Calculated properties

formula, space group, system, method, result
MgMoF6, P-31c, +1.6% biaxial strain in the (0001) plane, HSE, net magnetization 0.25 Bohr magnetons per atom
TaCo6Ti5, Cmmm, at 5 GPa, GGA-PBEsol, DOS within ~0.4 eV of EF 1.232 states/eV per atom; degree of spin polarisation around EF 3.85 %; largest single-site spin moment (m_max) 0.577 μB